Simulation summary

H-covered Si(111), reaction H(g) + H* → H2(g) (abstraction by a radical) at a surface Si atom, 1.15 nm² cell; rev-vdW-DF2//r²SCAN+rVV10 (remark: not checked against measurements); reaction energy (from the separated reactants to the separated products) -1.28 eV; reaction energy (from the separated reactants to the adsorbed products, before desorption) -1.33 eV; desorption energy of the gaseous product 0.04 eV
organosilicate glass (SiCOH) with 25% of its bridges as Si-CH2-Si (Si32C16O48H32 model), reaction Si-C + H2O → Si-OH + H-C of one molecule with one Si-C bond, at one 1.84 Å bond picked for a low transition state, with the attacked Si bonded to 2 O and 2 C, and the leaving C to 2 H and 2 Si at angles of 105°, 113° and 122° to the bond; PBE0-D3(BJ) on r²SCAN+rVV10 geometries (remark: the same calculation in r2SCAN+rVV10 missed its lab check on reaction energies; the glass is a bond-switching model); reaction energy (from the free gas and the empty glass, negative if favourable) -0.49 eV